[LAK] scandium oxysulfide in P3̄m1, trigonal: theoretical minimum direct gap minus fundamental gap with the LAK functional = 0.92 eV